Formula; Space group; System; Functional; Effective mass of electrons [mₑ]
AlGaIn₂O₆; P-6m2, hexagonal; -2.25% biaxial strain in (0001), no Poisson relaxation; WC; 0.25